Calculated properties

[r²SCAN] Cs2GeF6 (space group Fm-3m): centroid of the occupied Cs p-projected density of states = -3.83 eV, width of the gap just above the cesium p band = 0.20 eV
[r²SCAN] TlDyTe4 (space group P4/nbm, #125) (remark: 4f moments left out): net magnetization = 0.0 Bohr magnetons per atom
[r²SCAN] K3Sc2GaO6 (space group C2/m, #12): enthalpy of formation = -2.6 eV atom⁻¹
[GGA-PBE] AlSi2N3H2 (space group Cmc21, #36): enthalpy of formation = -0.7 eV atom⁻¹
[r2SCAN+U] KNiO2 (space group C2/m, #12): ρ = 3.14 g cm⁻³, energy relative to competing phases = -1 meV atom⁻¹
[GGA-PBE] TiNiP (space group Pnma, #62): K0 = 192 GPa
[r2SCAN+U] VP2O7 (space group C2, #5): maximum local magnetic moment = 0.82 Bohr magnetons, μ_0M_s = 0.10 T, lowest energy among non-FM spin configurations, referenced to FM = 1 meV per magnetic atom
[r²SCAN] Li7GaSi2 (space group R3m): cell volume per atom = 15 Å³/atom